First-principles data

Formula  Symmetry  Functional  Result
Y2Si9B36C  Cm  r2SCAN shifted to the HSE06 gap  refractive index n at 32° from [100] (λ = 589 nm) 3.29; nb(589 nm) 3.35; refractive index at 589 nm at 47° to the c axis 3.40
LaGdS2  R-3m  r2SCAN meta-GGA  ε2^inter(0.5 eV) 54; ε2^inter(0.75 eV) 16; ε2^inter(1 eV) 8.7; ε2^inter(1.25 eV) 7.6; ε2^inter(1.5 eV) 4.4; ε2^inter(2 eV) 2.5